Computed values

With r2SCAN, we obtain for Y3PO3 (C2/m) a V_zz(P) of 0.95 ×10²¹ V/m² and a P quadrupolar asymmetry parameter η_Q of 0.40.

With r2SCAN, we obtain for Pd8Zn2Al (C2/m) a modulus of rigidity (G) of 47.9 GPa, an elastic modulus (E) of 132 GPa, a negative ratio of transverse to axial strain of 0.37, a theoretical density of 10.5 g/cm3, an inverse volume compressibility of 171 GPa and a universal anisotropy of 1.7.

With r2SCAN, we obtain for Y₈Pd₂Zn (C2/m) an Y 4d partial density of states at the Fermi level per eV per Y atom of 1.04, a Pd 4d partial density of states at the Fermi level per eV per Pd atom of 0.19 and a Zn 3d partial density of states at the Fermi level per eV per Zn atom of 0.018.

With r2SCAN, we obtain for MnIrGa (Pnma) a per-atom electron population of the occupied Ga(4p) states of 2.5 and a Ga 4p-band center vs. E_F (occupied states) of -4.27 eV.

With r2SCAN, we obtain for Zr₃NbSb (C2/m) a per-atom electron population of the occupied Sb(5p) states of 3.6 and a Sb 5p-band center vs. E_F (occupied states) of -3.68 eV.

With HSE06, we obtain for 1T-PtSe2 (P-3m1) a calculated energy gap including spin-orbit interaction of 0.00 eV. In the lab, PtSe2 (1T, P-3m1) shows a band gap of 0.62 eV (film, bilayer, scanning tunneling spectroscopy).

Calculations on HfMnPt₂ (P4/mmm) with r2SCAN yield a Bader partial charge averaged over Hf sites of 1.86 e, a Bader partial charge averaged over Mn sites of 0.84 e and a Bader partial charge averaged over Pt sites of -1.35 e.

With r2SCAN, we obtain for Ca₃Au₃Zn (C2/m) a N(E_F) including spin-orbit coupling of 0.47 per eV per atom.

With r2SCAN, we obtain for NiIrB (Fdd2) a net spin moment of 0.12 μ_B/atom.

With r2SCAN shifted to the HSE06 gap, we obtain for RuTeSe (P2₁/c) a calculated absorption onset energy minus bandgap of 0.65 eV, an optical absorption edge at 10 μm⁻¹ (direct transitions only) of 2.10 eV, a direct optical absorption coefficient α at λ = 589 nm of 10 per μm and a η_max of an ideal 0.5 μm thick solar cell (direct transitions only) of 15.1 %.

With r2SCAN+rVV10, we obtain for Cu₂GeTe₃ (Cc) a (ρλ)_max (worst transport axis) of 432 ×10⁻¹⁶ Ω m².

With r2SCAN+U shifted to the HSE06 gap, we obtain for AcMnO₄ (I4₁/amd) a long-wavelength index of refraction of 2.02, an ion-clamped dielectric constant of 4.09, an index of refraction n for 589 nm light of 2.10, a birefringence in the long-wavelength limit of 0.166, a refractive-index anisotropy at 589 nm of 0.210 and a reciprocal dispersive power of 15.